DFT results

formula; space group; method; net moment [μB/atom]
GaMn2Mo; P4/mmm; GGA-PBEsol; 0.16